Formula & Symmetry & Case & Theory & Remark & Result \\
\hline
Sb$_4$GaN$_4$As & I$\bar{4}$m2 & on the lattice of In4GaN4As & vdW-DF-cx & doubtful & density of states within about 0.2 eV of the Fermi energy 0.396 states/eV per atom \\
Ti$_4$RuPt & P4/mmm & - & optPBE-vdW & - & density of states within about 0.2 eV of the Fermi energy 0.666 states/eV per atom \\
ZnAl4As4Te & R3m & - & MACE-MPA-0 (machine-learned potential) & - & formation energy from the elements -0.46 eV per atom \\
Kr & Fm-3m & - & r2SCAN+D3(BJ) & - & cell volume per atom 46.3 Å3/atom \\
Nb3Ru6AlAg2 & Immm & - & MACE-MPA-0 (machine-learned potential) & without LO-TO splitting & ω$_{max}$(Γ) 314 cm-1 \\
Zn$_2$Si$_2$P$_3$Sb & C2 & - & LDA & - & hole effective mass m$_h$* harmonically averaged over directions 0.222 m_e \\
Ti2WRu3Si3 & Amm2 & on the lattice of Zr2WRu3Si3 & r2SCAN & - & nearest-neighbor distance averaged over all atoms 2.533 Å; Ti-site bond length averaged over the 11 nearest neighbours 2.848 Å \\
Co$_2$PtAl$_3$ & P3m1 & - & EAM (force field) & doubtful: it relaxed to a cell whose proportions differ from the given one's by over 8% & elastic modulus C$_{44}$ 39.36 GPa; Poisson's ratio from the Hill-averaged bulk and shear moduli 0.321; v$_L$ (polycrystal) 4.571 km/s; speed of sound (shear waves, polycrystal) 2.350 km/s; elastic Debye temperature θ$_D$ 322.5 K \\
Cr$_3$Al$_4$ & I4/mmm & -2.4% biaxial strain in the (001) plane, other dimensions held & PBEsol & - & nearest-neighbor distance averaged over all atoms 2.477 Å; smallest first-neighbour distance of chromium 2.388 Å; distance from Cr to its farthest first-shell neighbor 2.644 Å \\
SbSe$_2$ & C2/m & started as C2 & SCAN0 & doubtful: it includes the strain energy of another functional's geometry & E − E(C2/m) 0.24 meV/atom \\
FrK$_2$AgAu$_2$Sb$_2$ & C2/m & - & PBEsol & - & Voigt–Reuss–Hill shear modulus 11.88 GPa; aggregate Young's modulus Y (VRH) 30.18 GPa; optical transition energy (median) 2.597 eV; Poisson's ratio from the Hill-averaged bulk and shear moduli 0.271; v$_L$ (polycrystal) 2.336 km/s \\
CaSnCl4 & C2/m & +2.4% biaxial strain in the (100) plane & r2SCAN+rVV10 & - & distance from Ca to its farthest first-shell neighbor 2.779 Å; out-of-plane strain ε$_⊥$ for the (100) orientation -3.017 % \\